CsVOBrCl$_{3}$ (P1), +1% biaxial strain in the (100) plane / AM05 / calculated minimum direct energy gap 0.926 eV
wurtzite BeS, at 4 GPa / HSE06 / calculated minimum direct energy gap 6.289 eV